When C15 CaPd2 [Fd-3m] (at 3 GPa) is calculated with r2SCAN, the average volume per atom is 18.4 Å3/atom.

We ran PET-MAD-S 1.6 (machine-learned potential) on SnInAu4 [C2] (remark: doubtful) and found that its formation energy per atom is -0.07 eV per atom.